Calculated properties

Formula, Space group, System, Functional, Remark, Result
InGaSe2, P-6m2, "Mg substituting for Ga (next to 1 In and 3 Se), 1 in 12", HSE06+D3(BJ), -, computed largest energy gap near the Fermi level 0.753 eV; computed E_LUMO − E_HOMO 0.130 eV; cell spin magnetic moment 1 μB; largest single-site spin moment (m_max) 0.137 μB
SrCoSi, P4/nmm, "neutral N interstitial, supercell size: 24 atoms, reference: pure elements", DFT-LDA, doubtful: it includes the strain energy of another functional's geometry, defect formation energy -1.89 eV
W4MoS7Se3, Cm, "2D sheet, 2L", r²SCAN+D3(BJ), doubtful, ionization potential (IP) 5.56 eV
Mg4Rh2AuCu, R-3m, -, optB88-vdW, -, electronic density of states near the Fermi level (within about 0.4 eV) 0.379 states/eV per atom
Nb5Ir4Pd, P4/mmm, "(110) surface, 6.0 Å film", r²SCAN, -, average nearest-neighbour interatomic distance 2.647 Å; height difference between the highest and lowest nuclei in the film 4.284 Å; smallest interatomic separation 2.540 Å
W6PCl17, Imm2, "neutral F interstitial, 24-atom host supercell", HSE, doubtful: the result may have an error that comes from the set-up or the analysis, largest single-site spin moment (m_max) 0.787 μB
TaWSe4, P-6m2, "neutral Se on the W site, 24-atom host supercell", r²SCAN+rVV10, -, mean outward NN displacement Δr around the defect 0.110 Å; maximum host-atom displacement 0.168 Å
Mn5Ni, P-62m, -, GGA-PBEsol, -, elastic stiffness coefficient c33 567.2 GPa; elastic stiffness coefficient c44 134.0 GPa; Poisson's ratio (Hill) 0.310; v_L (polycrystal) 7.304 km s⁻¹; shear sound speed (polycrystalline) 3.834 km s⁻¹; θ_D^el 587.4 K
CV2, P-3m1, "P atom occupying a C lattice site, substitution level 1/9", DFT-LDA, doubtful: it includes the strain energy of another functional's geometry, substitution energy E_sub 1.74 eV
BaCaSi, Pnma, "(010) surface, 10.0 Å film", r²SCAN, -, average nearest-neighbour interatomic distance 3.053 Å; height difference between the highest and lowest nuclei in the film 7.845 Å; smallest interatomic separation 2.885 Å
Pd8Au (100), I4/mmm, film thickness 16.5 Å, HSEsol, -, work function φ 4.89 eV
Ba8Pd3P, R-3m, "neutral P-on-Pd antisite, 24-atom cell", HSEsol, -, electronic density of states near the Fermi level (within about 0.4 eV) 0.630 states/eV per atom
RuCo8S8, I4/mmm, "Te substituting for S (4-fold site), 1 in 16", GGA-PBEsol, -, electronic density of states near the Fermi level (within about 0.4 eV) 0.543 states/eV per atom
MgZrPdAg, F-43m, -, GGA-PBEsol, -, lowest optical phonon frequency at Γ (imaginary shown as negative) 81.50 1/cm
Ga5PAs3Sb (010), Imm2, film thickness 4.0 Å, r²SCAN+D3(BJ), -, electron affinity (EA) 3.74 eV
CsSnTe2S, P-1, -, GGA-PBEsol, -, formation enthalpy -0.58 eV/atom